compound; symmetry; system; method; remark; result
Pb7Se3Te4; R3m; -; MACE-MPA-0 (machine-learned potential); -; lowest optical phonon at the zone centre (negative if imaginary) 19.78 cm⁻¹
tetragonal Hg4ZnSeTe4; No. 119; -; PET-OMAD-S (machine-learned potential); -; lowest optical phonon at the zone centre (negative if imaginary) 15.36 cm⁻¹
rhombohedral MgGe3S2Se2; No. 166; -; SevenNet-l3i5 (machine-learned potential); -; lowest optical phonon at the zone centre (negative if imaginary) -64.54 cm⁻¹
triclinic C28H30O2S2; No. 2; P = 1.5 GPa; rVV10; doubtful: the cell isn't fully relaxed; lowest optical phonon at the zone centre (negative if imaginary) 45.22 cm⁻¹
Pb4Sn2S3Se3; Cm; -; PET-OMAD-S (machine-learned potential); -; lowest optical phonon at the zone centre (negative if imaginary) 31.33 cm⁻¹
ScAlO3; P21/m; -; GAM; -; "lowest optical phonon at the zone centre (negative if imaginary) 124.1 cm⁻¹; mean electronic relative permittivity 3.492; long-wavelength refractive index (mean over directions) 1.869"
rhombohedral RbAuF6; No. 148; -; vdW-DF-C09; -; lowest optical phonon at the zone centre (negative if imaginary) 81.11 cm⁻¹
CaCrCoC2; I-4m2; -; PBEsol; -; lowest optical phonon at the zone centre (negative if imaginary) 124.3 cm⁻¹
BaSrSbBr; R3m; -; SevenNet-0 (machine-learned potential); -; lowest optical phonon at the zone centre (negative if imaginary) 54.58 cm⁻¹
monoclinic Ca3La6BC2Pb3; No. 12; -; MACE-MPA-0 (machine-learned potential); -; lowest optical phonon at the zone centre (negative if imaginary) 25.11 cm⁻¹
rhombohedral B5P2As2Sb; No. 160; -; PET-OMAD-S (machine-learned potential); -; lowest optical phonon at the zone centre (negative if imaginary) 75.37 cm⁻¹
tetragonal Ba4SbTe2F; No. 139; -; PBEsol; -; lowest optical phonon at the zone centre (negative if imaginary) -109.9 cm⁻¹
tetragonal VCo2Al; No. 123; -; MACE-MPA-0 (machine-learned potential); -; lowest optical phonon at the zone centre (negative if imaginary) 106.3 cm⁻¹
cubic Cs2LiFeCl6; No. 225; -; SevenNet-l3i5 (machine-learned potential); not the ground state; lowest optical phonon at the zone centre (negative if imaginary) 50.01 cm⁻¹
triclinic C23H11F5O2S2; No. 2; P = 1 GPa; r2SCAN+D3(BJ); doubtful: the cell isn't fully relaxed; lowest optical phonon at the zone centre (negative if imaginary) 38.63 cm⁻¹
Zr5Ga2C3; R-3m; -; PBEsol; -; lowest optical phonon at the zone centre (negative if imaginary) 60.66 cm⁻¹